Simulation summary

compound, space group, functional, volume per atom [Å³ per atom]
Zn₇Ga₄Al, "P3̄m1, #164", r²SCAN, 15.5
Y(OH)₂Br, "P2₁/m, #11", r2SCAN+rVV10, 12.5
ScRhCuGa, "F4̄3m, #216", r²SCAN, 14.8
ErCuP₂, "Pnma, #62", r²SCAN, 16.6
CsBiIn₂Br₆, "R3, #146", r2SCAN+rVV10, 39.8
C₁₈H₁₆Br₂N₄, "P2₁/c, #14", r2SCAN+rVV10, 10.3
CoRh₃, "Pm3̄m, #221", r²SCAN, 13.3
ordered Ba₁.₅Sr₀.₅AmIrO₆, "P4̄, #81", r²SCAN, 14.7
C₁₅H₁₃NO₃, "P1̄, #2", r2SCAN+rVV10, 8.9
MnPtSe₄, "C2/m, #12", r2SCAN+rVV10, 21.2
SrIrVO6, C2, r²SCAN, 13.3
ordered Rb₀.₃₇₅K₀.₆₂₅H, "R3̄m, #166", r²SCAN, 24.3
WMo2Cr3, Cmmm, r²SCAN, 13.6
C₂₄H₄₂As₂Br₂Pd, "P1̄, #2", r2SCAN+rVV10, 9.4
BaSrAl4, Imm2, r²SCAN, 26.3
RbBa₂Cr₂F₁₁, "I4/mmm, #139", r2SCAN+U, 16.8
Y8GeSi3Te4, R-3m, r2SCAN+rVV10, 27.3
CaAl₁₁, "I4₁/amd, #141", r²SCAN, 18.1
CoRuIr3, C2/m, r²SCAN, 13.5
PbHg₂O₂(SO₄), "P1̄, #2", r²SCAN, 15.9
Sr₃Pd₄Bi₄, "Immm, #71", r2SCAN+rVV10, 27.1
C₁₃H₁₀BrNO₂, "P1̄, #2", r2SCAN+rVV10, 10.3
Mg₃Hf₂Ni₂, "Cmmm, #65", r²SCAN, 18.8
YScInGa, "F4̄3m, #216", r²SCAN, 22.6